AgCrSeTe (R3m) by SevenNet-0 (machine-learned potential) → formation energy from the elements -0.28 eV per atom
YLuSi2O7 (C2/m, No. 12) by DFT (PBEsol) → formation energy from the elements -3.32 eV per atom
Ti5Ni15B (P4/mmm, No. 123) by DFT (PBE) → formation energy from the elements -0.38 eV per atom
NaScNi4Si2 (P-6m2, No. 187) by PET-OMat-S (machine-learned potential) → formation energy from the elements -0.43 eV per atom
ZrW2TiSi4 (Pmm2, No. 25) by PET-OMat-S (machine-learned potential) → formation energy from the elements -0.25 eV per atom
Na3Gd3WSi4 (P3m1) by PBE+U → formation energy from the elements -0.10 eV per atom
Ga2SeTe2 (C2/m) by DFT (LDA) → formation energy from the elements -0.20 eV per atom
HfTa3Si4 (Pmm2) by PET-OMAD-S (machine-learned potential) → formation energy from the elements -0.39 eV per atom
Sc7GaN8 (R-3m, No. 166) by DFT (PBE) → formation energy from the elements -1.67 eV per atom
ZnCdSn4O6 (Cm, No. 8) by RPBE (remark: doubtful: it includes the strain energy of another functional's geometry) → formation energy from the elements -1.06 eV per atom
GaAlSb2 (P-4m2, No. 115) by PW91 → formation energy from the elements -0.19 eV per atom
rock-salt mercury telluride, NaCl-type starting structure by MACE-MPA-0 (machine-learned potential) → formation energy from the elements -0.04 eV per atom; vs expt.: HgTe (F-43m): formation enthalpy = -33.9 kJ/mol (298 K)
GeSc2Se4 (I-4m2) by DFT (LDA) → formation energy from the elements -1.25 eV per atom
CaPbGe2O6 (P4/mmm, No. 123) by DFT (PBE) (remark: doubtful: it includes the strain energy of another functional's geometry) → formation energy from the elements -1.67 eV per atom
In2GaAlSe6 (Cm, No. 8) by RPBE (remark: doubtful: it includes the strain energy of another functional's geometry) → formation energy from the elements -0.47 eV per atom
GaAlNAs (Cm), Cm order with 50% unlike pairs by PET-OMat-S (machine-learned potential) → formation energy from the elements -0.47 eV per atom
RhFe4 (R-3m, No. 166) by PET-OMat-S (machine-learned potential) → formation energy from the elements 0.10 eV per atom
Y5AlN6 (P31m, No. 157) by PET-OMAD-S (machine-learned potential) → formation energy from the elements -1.62 eV per atom
Eu2FeAl8 (P4/mmm, No. 123) by PBE+U → formation energy from the elements -0.17 eV per atom
PdPt2Si3 (P4mm, No. 99) by SevenNet-l3i5 (machine-learned potential) → formation energy from the elements -0.55 eV per atom
GeSi5 (P-6m2) by DFT (PBEsol) → formation energy from the elements 0.02 eV per atom
InCuF2Cl2 (P4mm, No. 99) by r2SCAN+rVV10 → formation energy from the elements -1.54 eV per atom
Pb11Si (P1, No. 1) by rev-vdW-DF2 (remark: doubtful: it includes the strain energy of another functional's geometry) → formation energy from the elements 0.08 eV per atom
Hf2SeTe3 (P3m1) by DFT (PBE) (remark: doubtful: it includes the strain energy of another functional's geometry) → formation energy from the elements -0.82 eV per atom